Simulation summary

scalar-relativistic CCSD(T) predicts that an isolated pair of neutral Co and Cs atoms (lowest electronic state found, head-on collision, by centre-of-mass energy) (remark: not checked against measurements) has a closest-approach distance at 10 eV of 1.593 angstrom, a closest-approach distance at 30 eV of 1.353 angstrom, a closest-approach distance at 100 eV of 1.090 angstrom, a closest-approach distance at 300 eV of 0.866 angstrom, a closest-approach distance at 1000 eV of 0.629 angstrom and a closest-approach distance at 3000 eV of 0.452 angstrom.

detailed balance with unit sticking on rev-vdW-DF2 predicts that the CH$_2$CH$_2$CH$_2$CH$_2$CHCH ring adsorbed on Ru(10$\bar{1}$1) (remark: this method missed its lab check on binding energies) has a log10(k$_{des}$/s⁻¹) at 200 °C of -1.1, a log10(k$_{des}$/s⁻¹) at 300 °C of 2.1 and a log10(k$_{des}$/s⁻¹) at 400 °C of 4.3.

scalar-relativistic r2SCAN predicts that an isolated neutral Al–Cl atom pair (lowest of the calculated electronic states) has a HOMO eigenvalue at an interatomic distance of 0.4 Å of -7.23 eV, a HOMO eigenvalue at an interatomic distance of 0.45 Å of -5.44 eV, a HOMO eigenvalue at an interatomic distance of 0.5 Å of -4.91 eV, a HOMO eigenvalue at an interatomic distance of 0.6 Å of -3.42 eV, a HOMO eigenvalue at an interatomic distance of 0.7 Å of -4.05 eV and a HOMO eigenvalue at an interatomic distance of 0.8 Å of -3.72 eV.

PBEsol gives anatase TiO2 with 2 Al for Ti and 1 Mo for Ti in 16 formula units (lowest arrangement found, stress-free, space group P-4m2) (remark: not checked against measurements) a computed band gap E$_g$ of 2.10 eV.

HSE06 predicts that O interstitial in 2:1:2 (In:Ga:Zn) amorphous In-Ga-Zn oxide (at a site where it rests at charge 0 as a peroxide ion, with O bonded to Zn at 1.99 Å, Zn at 2.05 Å, and O bonded to Ga at 2.10 Å, In at 2.24 Å, Zn at 2.25 Å, Fermi level at the conduction band minimum, against ½O2) (remark: a learned potential made the glass; not checked against measurements, and a related check on crystals missed; one site in one model) has a defect formation energy, q = 0 of 0.85 eV and a defect formation energy, q = -2 of -0.54 eV.

r²SCAN gives an O vacancy with added 2 H near the interface of amorphous SiO2 on amorphous InGaZnO4 (model 2) (0.5 Å into the amorphous InGaZnO4 from interface 1) (remark: one site in one model; includes a wider rearrangement of the stack; a lower structure may be missing; not checked against measurements) an energy released on binding 2 free H atoms at constant charge +2 of 6.14 eV and a binding energy against dissociation into 2 free H atoms (positive = bound), at E$_F$ = E$_C$ of amorphous InGaZnO$_4$ of 6.14 eV.

HSE06 + Boltzmann transport with a constant mean free path predicts that NiAs-type scandium monotelluride (P6$_3$/mmc, no. 194) (at the r2SCAN equilibrium geometry) (remark: the same calculation in r2SCAN missed its lab check; without dispersion, so weakly bound layers or chains may lie too far apart; so anisotropic that a polycrystal's value can lie far from the mean) has a single-band carrier concentration at 295 K from the absolute value of the mean R$_H$ of 2.60 ×10²² cm⁻³ and a Hall mobility per nm of mean free path at 295 K of 1.16 cm²/Vs.

r²SCAN predicts that a Zn atom (bonded to 5 O at 2.00 to 2.43 Å) in a-InGaZnO$_4$ (cooling rate 270 K/ps) (non-defective cell, melt-quench realization 6) (remark: such values missed their lab check; a learned potential made the glass) has an electric quadrupole interaction constant C_Q(⁶⁷Zn) of 21.2 MHz and a η (EFG) of 0.80.

rev-vdW-DF2 predicts that AlH(CH$_3$)F on Al-terminated γ-TiAl(110) (remark: this method missed its lab check on binding energies) has a harmonic Gibbs free energy of adsorption at 10 Pa and 200 °C of -0.54 eV, a harmonic Gibbs free energy of adsorption at 10 Pa and 300 °C of -0.28 eV and a harmonic Gibbs free energy of adsorption at 10 Pa and 400 °C of -0.01 eV.

r2SCAN+SOC + Boltzmann transport with a constant mean free path predicts that LiLuSn (P6$_3$mc, no. 186) (at the r2SCAN equilibrium geometry) (remark: not checked against measurements) has an orbital MR (B ⊥ I, Bλ = 100 T nm, three-axis average) of 12 %, an orbital MR (B ⊥ I, Bλ = 1000 T nm, three-axis average) of 270 %, a relative resistivity change from orbital motion in a longitudinal magnetic field, averaged over three axes at Bℓ = 100 T nm of 6.0 % and a relative resistivity change from orbital motion in a longitudinal magnetic field, averaged over three axes at Bℓ = 1000 T nm of 59 %.

ωB97M-V//ωB97X-D3(BJ) gives the unimolecular decomposition SiH$_2$Cl⁻ → H⁻ + SiHCl in vacuum (remark: not checked against measurements) a dissociation energy at 0 K of 3.53 eV.

ωB97X-D3(BJ) predicts that gaseous Co(CO)(NO)(CNMe)⁺ (doublet, cation of: carbonyl(methyl isocyanide)(nitrosyl)cobalt) has a length of the shortest bond between central Co and ligand C of 1.946 angstrom, a max. central atom-ligand distance d(Co-C) of 1.988 angstrom, a distance from central Co to ligand N of 1.775 angstrom, a ∠C–Co–C of 103 °, a smallest C–Co–N valence angle of 122 ° and a ∠(C–Co–N)_max of 135 °.

r²SCAN gives polar orthorhombic (Pca21) HfO2 with Ti on 9.38% of the cation sites (stress-free, one quasi-random Hf29Ti3O64 cell) (remark: not checked against measurements) a cell length a of 5.252 angstrom, a lattice constant b of 5.002 angstrom and a unit-cell dimension along the c axis of 5.043 angstrom.

CCSD(T)//ωB97X-D3(BJ) predicts that the gas-phase dissociative ionization e⁻ + SnH3(OiPr) → SnH2(OiPr)⁺ + H + 2 e⁻ (remark: not checked against measurements) has a minimum energy thermochemically required for the reaction at 0 K of 10.27 eV.

harmonic transition-state theory on rev-vdW-DF2 predicts that the reaction CH3O* → HCHO* + H* on Al/Rh-terminated RhAl(110) (remark: this method missed its lab check on barriers) has a log10 of the forward rate constant in s⁻¹ at 200 °C of 3.2, a log10 of the forward rate constant in s⁻¹ at 300 °C of 4.8, a log10 of the forward rate constant in s⁻¹ at 400 °C of 6.0 and a log10 of the reverse rate constant in s⁻¹ at 300 °C, per site at unit coverages of 7.3.

HSE06 on r2SCAN+rVV10 geometries predicts that a bilayer of α-In2Se3-type In2S3 (fourfold side down) on α-In2Se3-type In2S3 (fourfold side up) in AcBbA BaAcB stacking (stacking listed bottom to top, anions in uppercase) (remark: not checked against measurements; a layer's own planes slip at some shifts, so it may keep its form only by symmetry) has a computed band gap E$_g$ of 1.86 eV.